We ran PBE on silicon [No. 206] (remark: doubtful; without LO-TO splitting) and found that its ω_max(Γ) is 446 cm^-1. Measurements on Si (Fd-3m) find a highest zone-centre phonon of 520 cm⁻¹ (Raman scattering). We ran SCAN on rocksalt yttrium monosulfide [No. 225] and found that its electronic DOS in a window of about ±0.2 eV centered on the Fermi energy is 0.444 states/eV per atom and its mean magnitude of the group velocity on the Fermi surface is 8.941 10⁵ m/s.